DFT results

Task: estimate the HSE06 (relaxed in HSE06) + transition-state theory with r2SCAN prefactors result for vacancy–hydrogen complex with two H in one V_O in low-density amorphous InGaZnO$_4$ (5.24 g/cm³) (mean over sites) (remark: a learned potential made the glass; not checked against measurements).
Answer: log10(rate/s⁻¹) at T = 100 °C, metal-bound H hopping to another metal by the lowest-barrier path, charge 0 2.7, log10(rate/s⁻¹) at T = 250 °C, metal-bound H hopping to another metal by the lowest-barrier path, charge 0 5.6 and log10(rate/s⁻¹) at T = 400 °C, metal-bound H hopping to another metal by the lowest-barrier path, charge 0 7.2

Q: What does r²SCAN give for Ga$_\text{i}$ migration in wurtzite aluminium nitride (path: the lowest for long-range travel within one plane, charge +1) (remark: a rival form or path lies close; not checked against measurements)?
A: The migration volume (positive if pressure raises the barrier) is 1.7 Å³, the rate of change of the diffusion barrier with equibiaxial tensile strain in the (001) plane is 15 meV/%, the lower limit over orientations of the slope of hopping barrier versus tensile strain, uniaxial loading along [100] is -7 meV/% and the upper limit over orientations of the slope of hopping barrier versus tensile strain, uniaxial loading along [100] is 29 meV/%.

Q: What does PBE0-D3(BJ)//ωB97X-D3(BJ) give for the gas-phase dissociative electron attachment e⁻ + Ge(NMe2) → Ge + NMe2⁻ (remark: not checked against measurements; an atom's spin-orbit lowering may be too small)?
A: The 0 K thermochemical limit for the reaction is 2.73 eV.

Q: What does r2SCAN ΔSCF on r2SCAN+rVV10 geometries give for a surface O atom (bonded to Si, and to In of the adsorbate; 0.1 Å above the adsorbate-free surface's top heavy atom; one of 2 alike) beside reacted In(NMe2)3 (turned into C6H20InN3 (with H2 from the slab, on O)) on OH-terminated α-cristobalite SiO$_2$(101) bearing 4.9 single Si–OH groups per square nanometer (coverage 0.61 per nm²) (remark: its lab check passed, but had no case like this; other products may be lower)?
A: The oxygen 1s ionisation energy referred to the adsorbate-free surface's vacuum level after calibration against a single measured line is 536.00 eV, the oxygen 1s core-electron binding energy shift (ΔCEBE) from the same level in the substrate is -1.97 eV, the initial-state component of the O 1s binding energy shift with respect to the substrate line is -1.30 eV and the O 1s core-level shift from the substrate line (final-state part only) is -0.67 eV.

Task: estimate the r²SCAN result for Ta$_\text{Al}$ in α-aluminum(III) oxide (R$\bar{3}$c, #167) (charge +2).
Answer: smallest eigenvalue of the on-site force-constant matrix of Ta 35.2 eV/Å², on-site IFC of Ta (intermediate axis) 42.0 eV/Å² and largest eigenvalue of the on-site force-constant matrix of Ta 42.0 eV/Å²

Q: What does LAK on r2SCAN geometries give for a Zn atom (neighbours O at 1.93, 1.98, 2.00 and 2.01 Å; nearest metal In at 2.97 Å; 3.75 Å from the defect) at interstitial H (charge 0; as H on metal; nearest metals Zn at 1.7 Å, Ga at 2.5 Å, In at 2.8 Å, Ga at 2.9 Å and In at 2.9 Å) in In-Ga-Zn oxide (amorphous, 3:2:1 metal atomic ratio) (remark: a learned potential made the glass; this form is never the stable one in HSE06)?
A: The s-channel spin population in the atom's projector augmented-wave sphere is -0.001 electrons, the p-orbital spin population in the atom's PAW sphere is -0.001 electrons and the d-orbital spin population in the atom's PAW sphere is 0.007 electrons.

Task: estimate the rev-vdW-DF2//r2SCAN+rVV10 result for the reaction [C4H9S]* + Mo(CO)6 → [C4H9S]Mo(CO)5* + CO at a full inhibitor layer of butanethiol (bound by BuSH → C4H9S* + ½ H2; 5.9 per nm²), less one molecule per cell, on clean Mo(110) (1.54 nm² cell) (remark: not checked against measurements; from a constrained structure, not a true saddle).
Answer: saddle-point energy relative to the isolated reactants 2.23 eV and barrier height measured from the adsorbed state 2.49 eV

Q: What does LDA give for anatase TiO2 with 2 Sc for Ti and 1 W for Ti in 8 formula units (lowest arrangement found, stress-free, space group Cm, the ideal anatase cell's axes a ≤ b, single domain at 0 K and fixed strain) (remark: the same calculation in r2SCAN+rVV10 missed its lab check; functionals disagree over twofold along one direction; functionals disagree on whether it's polar; the cell is polar, so this may be a frozen ferroelectric's response)?
A: The mean static dielectric constant ε$_0$ is 52.5, the static ε$_r$ (E ∥ a) is 81.5, the ε$_b$(0) is 55.6 and the static ε$_r$ along c is 20.4.

Q: What does PBEsol ΔSCF on r2SCAN+rVV10 geometries give for a surface Ru atom (bonded to H and 9 Ru; 1.2 Å below the adsorbate-free surface's top heavy atom; one of 2 alike) beside intact adsorbed SiMe3(NHSiMe3) on Ru(0001)-(2×2) with 0.25 ML of O in hcp sites (coverage 0.99 per nm²) (remark: its lab check passed, but had no case like this)?
A: The Ru 3d5/2 core-level binding energy (CLBE, Fermi-level reference, aligned to one measured peak) is 279.63 eV and the ruthenium 3d5/2 core-electron binding energy shift (ΔCEBE) from the same level in the substrate is -0.36 eV.

Q: What does optB88-vdW//rev-vdW-DF2 give for CHNH$_2$* → NH$_2$* + CH* on the N-terminated ε-TaN(10$\bar{1}$1) surface (remark: the same calculation in rev-vdW-DF2 missed its lab check)?
A: The transition-state energy relative to the adsorbed reactant is 0.39 eV.

Task: estimate the transition-state theory on r2SCAN+rVV10 result for the reaction O-H* + Mo(PhEt)2 → O-Mo(PhEt)(PhEt·H)* (Mo(PhEt)2 = bis(ethylbenzene)molybdenum) on amorphous TiO$_2$ with 4.1 OH per 100 Å² of surface (1.46 nm² cell, gas at 10 Pa) (remark: this method missed its lab check on sticking probabilities; a lower path may exist; a spin crossing wasn't calculated; a structure isn't fully relaxed; its electronic state is in doubt; one patch of a glass that a learned potential made; the path was followed in a higher electronic state).
Answer: log k$_b$ (base 10, backward reaction, s⁻¹) at 250 °C 3.3

Task: estimate the transition-state theory on rev-vdW-DF2//r2SCAN+rVV10 result for the reaction C4H11N* → C4H8 + H2N* + H* at a full inhibitor layer of butylamine (bound by BuNH2 → C4H11N*; 1.7 per nm²) on amorphous Si3N4 with 4.3 NH2 and 4.3 NH per nm² (1.16 nm² cell) (remark: r2SCAN+rVV10 missed its lab check on layers' densities and losses; its edge-sharing tetrahedra may be unusually reactive; one patch of a glass that a learned potential made; other bonds change too; the initial surface has a lower form; the slab has a lower form).
Answer: forward activation energy from the Arrhenius equation at 250 °C 1.13 eV and lg(k$_{forward}$/s⁻¹) at 250 °C 1.9